DFT results

Formula; Space group; Method; Atomic volume [Å³/atom]
CuCdInS3; Cm; HISS; 22.5
NiAlP; No. 216; GGA-PBEsol; 13.3